Simulation summary

When S (space group R-3, rhombohedral) is calculated with HSE06, the computed minimum vertical gap between the valence and conduction bands is 2.71 eV.

When GeNb2O7 (space group Cm, monoclinic) is calculated with r2SCAN+rVV10, the computed minimum vertical gap between the valence and conduction bands is 2.61 eV.

When perovskite CeTaN3 (space group Pnma, orthorhombic) is calculated with B3LYP, the computed minimum vertical gap between the valence and conduction bands is 1.55 eV, the computed SOC-corrected band gap is 1.52 eV, the ρ_calc is 9.38 g/cm³ and the E_hull (compound itself excluded from the hull) is 102 meV per atom.

We ran HSE06 on Al4Si4C7 (space group R-3m, rhombohedral) and found that its computed minimum vertical gap between the valence and conduction bands is 2.38 eV.

When LiZn2ScS4 (space group R-3m, rhombohedral) is calculated with HSE06, the computed minimum vertical gap between the valence and conduction bands is 3.43 eV.

We ran HSE06 on Cu2ZnFeAl3Te8 (space group Cmm2) and found that its computed minimum vertical gap between the valence and conduction bands is 1.16 eV and its computed SOC-corrected band gap is 0.95 eV.

When GaSe (space group Iba2) is calculated with vdW-DF-cx, the computed minimum vertical gap between the valence and conduction bands is 1.47 eV. In experiments on GaSe (phase not stated), the smallest direct gap is 2.02 eV (single crystal, 298 K).

When CoInO3 (space group Cmcm, orthorhombic) is calculated with HSE06, the computed minimum vertical gap between the valence and conduction bands is 2.36 eV.

When Y2Os2O7 (space group Fd-3m) is calculated with HSE06, the computed minimum vertical gap between the valence and conduction bands is 1.53 eV and the ρ_calc is 8.48 g/cm³.

When Zn2WO5 (space group P-1) is calculated with r2SCAN+rVV10, the computed minimum vertical gap between the valence and conduction bands is 3.19 eV.

When LiAgSn2F10·2H2O (space group P1, triclinic) is calculated with HSE06, the computed minimum vertical gap between the valence and conduction bands is 4.13 eV and the computed SOC-corrected band gap is 3.85 eV.

When In3Te4Br (space group Pna2_1, orthorhombic) is calculated with HSE06, the computed minimum vertical gap between the valence and conduction bands is 1.71 eV.

We ran HSE06 on ZnGa2O2 (space group Pnnm, orthorhombic) and found that its computed minimum vertical gap between the valence and conduction bands is 0.38 eV.

When As2TeSeS (space group Cc, monoclinic) is calculated with HSE06, the computed minimum vertical gap between the valence and conduction bands is 1.18 eV and the computed SOC-corrected band gap is 1.05 eV.

When orthorhombic BaCu2S2 is calculated with HSE06, the computed minimum vertical gap between the valence and conduction bands is 2.07 eV. As measured, it has a band gap of 2.3 eV (α).

When K3NaGe2Si2 (space group Pnma, orthorhombic) is calculated with r²SCAN, the computed minimum vertical gap between the valence and conduction bands is 1.65 eV.